Computed values

At the PBE+D3(BJ) level, P on the S site in ordered WS0.5Se1.5 [P-3m1] (16.7% P-doped) shows an a-axis lattice constant of 3.252 Å, a lattice constant c of 24.98 Å, a mean distance between the dopant and its 3 nearest neighbours of 2.427 Å and a per-atom volume change ΔV/V0 of -0.565 %.